Q: What does r²SCAN+rVV10 give for Fm-3m LiF(100) on Fm-3m LiBr(110), fit 3?
A: The work of separation is 0.242 J m⁻², the smallest cross-interface atomic separation is 2.03 angstrom and the interface dipole potential step ΔV is -1.82 eV.

Task: estimate the r²SCAN+rVV10 result for monolayer MoTe2 on HfSiS.
Answer: Wad (unrelaxed) 0.307 J m⁻², interlayer spacing at the contact 3.51 angstrom, work function Φ of the contact 4.73 eV and ΔE_vac on adding the sheet -0.0175 eV

Task: estimate the r²SCAN with HSE06 band edges result for Bi/Si(110).
Answer: Schottky barrier to the conduction band 0.601 eV and Schottky barrier to the valence band 0.518 eV

Task: estimate the r²SCAN+rVV10 with HSE06 band edges result for F-43m ZnSe(110) on Fddd Sc2Se3(001).
Answer: valence band lineup (ZnSe measured from Sc2Se3) -0.364 eV and conduction band lineup (ZnSe measured from Sc2Se3) 0.728 eV

Q: What does r²SCAN+rVV10 give for trigonal B8C3Sc2Ti5 (P3m1) (partner: Cu(001))?
A: The work of adhesion to Cu(001) (r2SCAN+rVV10) is 4.63 J m⁻².

Q: What does r²SCAN+rVV10 give for NiSi3P4(102) on polar orthorhombic ZrO2(110)?
A: The work of separation is 1.87 J m⁻², the smallest cross-interface atomic separation is 1.65 angstrom and the interface dipole potential step ΔV is 2.57 eV.

Task: estimate the r²SCAN+rVV10 result for GaF3(01-12) on polar orthorhombic ZrO2(100).
Answer: work of separation 2.16 J m⁻², smallest cross-interface atomic separation 1.89 angstrom and interface dipole potential step ΔV 2.77 eV

Q: What does DFT-r2SCAN give for triclinic CuLi7O10Te2 (P-1)?
A: The ΔHf is -1.74 eV per atom.

Q: What does r²SCAN+rVV10 give for hexagonal Ga3N2Nb6 (P63/mcm) (partner: Zn(0001), face: (0 0 1))?
A: The work of adhesion to Zn(0001) (r2SCAN+rVV10) is 3.50 J m⁻² and the wetting ratio Wad/2γ with Zn(0001) (r²SCAN+rVV10) is 2.94.

Q: What does r²SCAN+rVV10 with HSE06 band edges give for P21/c LaVO4(001) on P63mc CdS(11-20)?
A: The valence band lineup (LaVO4 measured from CdS) is -2.17 eV and the conduction band lineup (LaVO4 measured from CdS) is 0.760 eV.

Q: What does r²SCAN+rVV10 with HSE06 band edges give for SnF4(001) contacted by Ag(100) (remark: this method failed a lab check: a barrier's change between two metals on one substrate)?
A: The Schottky barrier to the conduction band is -0.0269 eV and the Schottky barrier to the valence band is 5.57 eV.

Task: estimate the DFT-r2SCAN result for ScSi/BP(001).
Answer: interfacial energy per unit area (γ_int) 0.683 J m⁻²

Q: What does r²SCAN+rVV10 give for Cmcm ScGe(010) on Cmcm YGe3(010)?
A: The smallest cross-interface atomic separation is 2.88 angstrom.

Q: What does r²SCAN+rVV10 with HSE06 band edges give for a film of ZnO(10-10) on Hf2N2S(0001)?
A: The valence band lineup (ZnO measured from Hf2N2S) is -1.64 eV and the conduction band lineup (ZnO measured from Hf2N2S) is -0.872 eV.

Task: estimate the r²SCAN+rVV10 with HSE06 band edges result for monolayer GeI2 stacked on monolayer phosphorene.
Answer: conduction band lineup (GeI2 measured from phosphorene) 0.228 eV

Task: estimate the r²SCAN+rVV10 result for R32 Ga7Te10(01-12) on P3221 SiO2(01-11).
Answer: smallest cross-interface atomic separation 1.84 angstrom